First-principles data

According to r²SCAN, ordered Na0.5Li0.5ScS2 (No. 156) (pressurized to 16 GPa) has a volume of 16.0 Å³ per atom.
According to r²SCAN, NbVB2 (P-1) has a formation energy of -0.82 eV per atom.
According to PBEsol+DMFT, TiZrCN (No. 99) has a calculated band gap of 0.00 eV.
At the AM05 level, MnPt3 (No. 194) (in the unit cell of MnFe3) shows a density of states within about 0.2 eV of the Fermi level of 1.145 states/eV per atom.
According to TM, RuFe2ZnC (No. 123) (pressurized to 5 GPa) has a volume of 11.1 Å³ per atom.
According to HISS, C8H8N2O2 (No. 15) (pressurized to 1.5 GPa) (remark: doubtful) has a hole mass (harmonic mean over directions) of 4.501 m_e.
According to LAK, Mg3RuAu2 (No. 123) (remark: doubtful: it includes the strain energy of another functional's geometry) has a formation energy of -0.32 eV per atom.
According to PBEsol, Zr2IrNi3Si4 (No. 115) (biaxially strained by +1% in the (001) plane) has a calculated band gap of 0.00 eV.